Computed values

Task: estimate the r²SCAN result for SnPt3 (space group Pmmn).
Answer: density 17.77 g/cm³, mean distance to the nearest neighbour 2.803 Å, lattice constant a 4.673 Å, lattice constant b 5.743 Å, lattice constant c 4.901 Å and mean distance from the Pt site to its 12 nearest neighbours 2.857 Å